First-principles data

Crystal; Space group; Case; Theory; Remark; Result
W substituting for Ir at the Σ3 (112)[1-10] symmetric tilt grain boundary in IrAl with the CsCl structure; -; solute concentration at the boundary of 1 atom/0.88 nm²; GGA-PBEsol; not checked against measurements; segregation energy from a substitutional site in bulk IrAl (negative if bound) (most stable site) -0.26 eV
4H-carborundum; -; vacancy-fluorine pair (V_Si–F_i), 4H polytype, charge -1, spin 1, on the hexagonal site of Si, about Cs symmetry, nucleus: C with 4 Si at 1.87 to 1.90 Å, 2.93 Å from the atom with the most spin; HSE06; -; "principal ¹³C hyperfine value (smallest in size) 5.38 MHz; principal ¹³C hyperfine value (middle in size) 5.46 MHz; principal ¹³C hyperfine value (largest in size) 9.14 MHz; core-polarization part of the isotropic ¹³C hyperfine coupling -1.07 MHz"
InGaZnO4 (amorphous, low density, 4.75 g/cm³); -; "O atom (bonded to 2 In and 1 Zn; 3.73 Å from the defect) at interstitial H (charge -1; as a hydroxyl; nearest metals Zn at 2.4 Å, In at 2.5 Å, Zn at 2.5 Å, Zn at 2.9 Å and Ga at 3.1 Å)"; r²SCAN; "such values missed their lab check; a learned potential made the glass; metals trap two of the electrons, and in HSE06 such forms are almost never as stable as charge +1"; "quadrupole coupling C_Q of ¹⁷O 4.55 MHz; field-gradient asymmetry η 0.49"
the reaction CH3C(C)CHC(C)CH3* → CH3C(C)CHC(C)CH2* + H* on Ru(0001) precovered with 3.9 O per nm²; -; 1.02 nm² cell; rev-vdW-DF2; "this method missed its lab check on clean surfaces' barriers; the layer rearranges into a higher form than its reference, and a lower one may exist"; "activation barrier from the adsorbed reactant 1.05 eV; reverse activation barrier from the separately adsorbed products 0.54 eV; energy of the transition state less that on the clean surface, both relative to the gas 0.77 eV"
rock-salt Al0.75Sc0.25N doped with 4.17 at.% In (cation basis); -; zero pressure, one Al34Sc12In2N48 SQS; r2SCAN+rVV10; -; "mean Bader charge of Al 2.53 e; mean Bader charge of Sc 1.90 e; mean Bader charge of In 1.70 e; mean Bader charge of N -2.33 e"
Si (elemental silicon); No. 227; primary knock-on silicon atom, PKA coordinated by 4 Si, 144-atom supercell, 0 K, recoil direction [-0.6 1 -0.49], 18° from the direction to a bonded neighbor, impact parameter 0.7 Å with the Si atom 2.2 Å ahead, single trajectory, PKA energy 14.3 eV; r²SCAN; not checked against measurements; potential energy over the perfect crystal's (at the trajectory's highest frame) 11.73 eV
alpha-quartz SiO2; P3221; P on O's site; DD-RSH-CAM; this method missed its lab check on levels; "zero phonon line (hole capture at charge -1) 7.05 eV; relaxation energy (hole capture at charge -1) 1.05 eV; mean phonon energy (hole capture at charge -1) 94 meV; lower bound on the Huang Rhys factor (hole capture at charge -1) 11.1; classical barrier to nonradiative capture (hole capture at charge -1) 8.62 eV; emission peak if radiative (hole capture at charge -1) 6.00 eV"
gaseous N,N'-dimethyl-2,4-pentanediimine (enamine) (Hnacnac); -; "N atom (bonded to H and 2 C; donating an H bond to N), in the isolated-molecule limit"; PBEsol ΔSCF on r2SCAN+rVV10 geometries; -; "core-level N 1s binding energy (from the vacuum level, calibrated to one measured line) 404.46 eV; core-level N 1s binding-energy shift (relative to N bonded to 3 H in gaseous NH3) -1.06 eV"
gas-phase reaction Hf(CH3O)(MeCp)2(CH3) + B(OH)(OSiH3)2 → Hf(OB(OSiH3)2)(MeCp)2(CH3) + CH3OH; -; "second reactant: a molecular model of boron's hydroxyl; surface modeled: silica"; PW6B95-D3(BJ)//ωB97X-D3(BJ); not checked against measurements; reaction enthalpy at 298 K -24.9 kJ/mol
gas-phase ion-pair formation e⁻ + InMe(OSiMe3) → In(OSiMe3)⁺ + CH3⁻ + e⁻; -; -; ωB97M-V//ωB97X-D3(BJ); not checked against measurements; thermochemical threshold energy at 0 K 9.01 eV
orthorhombic Pbca (antipolar) ZrO2 doped with Si at a 3.12% cation-site fraction and made O-deficient by uncompensated vacancies on 1.56% of O sites; -; zero pressure, one Zr31SiO63 SQS; r²SCAN; not checked against measurements; energy relative to the polar Pca21 phase 0.0 meV per formula unit
In-substituted wurtzite GaN (16.7% cation-site substitution); -; zero stress, one Ga40In8N48 SQS supercell, best unconstrained minimum-energy path found for switching 48 f.u.; r²SCAN; not checked against measurements; switching barrier 113.5 meV per formula unit